Simulation summary

With r2SCAN+D3(BJ), we obtain for CuC<sub>2</sub>NH<sub>2</sub>Br (P-1) (+2.4% equibiaxial strain in (010), other strain components zero) a calculated band gap of 1.1 eV.